WC-type VN (P-6m2) | r²SCAN (remark: doubtful) | density of states within about 0.2 eV of the Fermi energy: 0.118 states/eV per atom